Calculated properties

Mo (molybdenum) in Im3̄m, cleavage along a (100) plane doped with W at Mo sites, Γ_W = 2.52 nm⁻² (1 per 4 primitive 2D cells), cell charge q = 0, cleaved between atomic planes spaced by 1.58 Å by RPBE on rescaled r2SCAN geometries (remark: not checked against measurements; may be of another magnetic state) => relaxed work of separation W_sep (both surfaces combined) 6.12 J/m2